HSE06@PBE run on BaLaLiO6Te (space group F-43m) finished: theoretical smallest direct gap = 5.684 eV
HSE06@PBE run on CGe3Ru4 (space group R3), +1.5% [0001] uniaxial strain (remark: doubtful: the step to a band edge, which was taken from another method's bands, may not hold here) finished: theoretical smallest direct gap = 0.564 eV
LDA run on GeO4Si (space group Cc), lattice fixed to that of SnSiO4 finished: mean electron mass = 0.96 electron masses
MACE-MPA-0+D3(BJ) (machine-learned potential) run on HfTi3O8 (space group C222), +4.5% biaxial strain in the (010) plane, other dimensions held finished: energy relative to the unstrained cell = 62.06 meV/atom, mean in-plane stress, positive in tension = 15.89 GPa
PBE run on Co3FeS8 (space group R-3), under biaxial strain of -1% in the (0001) plane finished: net moment = 0.24 μB per atom
PBEsol run on MnFe2Co2Ni7 (space group Amm2) finished: net moment = 1.30 μB per atom
HSE03 run on KNaZn2F6 (space group Fm-3m), at 3 GPa finished: theoretical smallest direct gap = 5.588 eV
LDA run on Co2VSi (space group Fm-3m) finished: volume = 10.7 Å³ per atom
PBE+D3(BJ) run on NbRe3S6Se2 (space group P3m1) finished: energy of formation = -0.52 eV per atom
rigid-ion Morse (force field) run on Ba3ZrTi2O9 (space group P4mm), -1% biaxial strain in the (001) plane (remark: doubtful) finished: volume = 13.4 Å³ per atom
PBE run on AlCoMoTi (space group F-43m), lattice fixed to that of TiWMoAl (remark: doubtful) finished: mean Fermi velocity = 2.494 10⁵ m/s
PBEsol run on Zn2BVO6 (space group R3) finished: volume = 9.5 Å³ per atom
HSE06 run on As2GaIn (space group P3m1) finished: theoretical band gap = 0.16 eV [experiment: Ga0.5In0.5As (alloy, F-43m): band gap 0.72 eV (polycrystal, 300 K, direct, n = 5e16 to 2.5e18 cm-3, photoconductivity)]
HSE06@PBE run on AlGaInN3 (space group Cm), under biaxial strain of -1.5% in the (001) plane finished: theoretical band gap = 2.39 eV
PBEsol run on ZrO2 (space group P42/nmc), -1% uniaxial strain along [110] finished: energy relative to the unstrained cell = 1.592 meV/atom, uniaxial stress, positive in tension = -4.296 GPa
PBEsol run on CdO2Zn (space group P-4m2), under biaxial strain of -1.2% in the (001) plane finished: volume = 13.8 Å³ per atom